First-principles data

Within LDA, a (001)-oriented TiVSi4 surface (C2/m) (7.1 Å thick) is found to have a density of states within about 0.2 eV of the Fermi level of 0.390 states/eV per atom. Within HSE06, Rb2NaZrOF5 (I4mm) is found to have a computed band gap of 6.90 eV. Tm2Au2In (P4/mbm) was studied in PBEsol, where its density of states within about 0.2 eV of the Fermi level equals 3.959 states/eV per atom, its spin polarisation near the Fermi level equals -86.43 % and its largest spin moment on one atom equals 1.323 μB. a (101)-oriented YCu4Al2 surface (I4/mmm) (11.9 Å thick) was studied in HSE06, where its computed band gap equals 0.00 eV.